Calculated properties

[Stillinger-Weber (force field)] Cd8Te3SSe4 (R3m): K0 = 49 GPa
[DFT (r2SCAN)] orthorhombic TbAl4 (Imma) (remark: doubtful): average DOS within approximately ±0.4 eV of the Fermi level = 0.754 states/eV per atom, spin polarization near EF = -64.55 %
[revPBE] hexagonal boron nitride (P-6m2), free-standing 2D crystal, 2L (remark: doubtful): ionization potential = 5.8 eV
[PBE+D3(BJ)-ATM] (110) muriate of potash surface, film 20.3 angstroms in thickness: ionization potential = 5.8 eV; vs measured: KCl (Fm-3m): ionisation energy = 8.72 eV (photoelectric threshold)
[DFT-PBE] cubic TiNiSi (F-43m), substitutional Co on the Ni site (Co_Ni), 25% Co doping: calculated maximum gap around the Fermi energy = 0.716 eV, calculated energy gap between occupied and unoccupied states = 0.000 eV
[DFT-PBEsol] GeIBr, free-standing 2D crystal: a = 4.072 Å, average distance from each atom to its closest neighbor = 2.854 Å, out-of-plane distance between the outermost atoms = 3.632 Å, mean nearest-neighbour (NN) distance of iodine for a coordination number of 3 = 2.974 Å, mean nearest-neighbour (NN) distance of bromine for a coordination number of 3 = 2.803 Å
[DFT-PBEsol] (100) C54-titanium disilicide surface, film 4.8 angstroms in thickness: work function Φ = 4.0 eV; vs measured: TiSi2 (Fddd): work function = 4.1 eV
[DFT (r2SCAN)] orthorhombic Hf4TiCrC2N4 (Amm2) (remark: doubtful: it includes the strain energy of another functional's geometry): formation enthalpy = -1.5 eV atom⁻¹